{"compound": "Ga vacancy containing 3 extra H near the interface of an amorphous Al2O3 film on amorphous InGa3Zn2O8", "system": "2.2 Å into the a-InGa3Zn2O8 from interface 1", "method": "TASK", "remark": "one site in one model; one charge is only metastable; the glass itself may hold the carrier; includes a wider rearrangement of the stack; the same calculation in HSE06 missed its lab check", "transition level above valence band of amorphous InGa3Zn2O8 (+2/0) [eV]": -0.40}